wurtzite GaN [#186], nearest-neighbor Mn_Ga–Cd_Ga pair, charge +1, spin 1, about Cs symmetry, nucleus: Cd with 4 N at 2.15 to 2.28 Å, part of the defect, 3.24 Å from the atom with the most spin
functional: PBEsol on HSE06 geometries
remark: the isotropic part lacks core polarization
A_iso(¹¹¹Cd): -18.4 MHz
axial hyperfine parameter b of ¹¹¹Cd (defined by A∥ = a + 2b): -2.84 MHz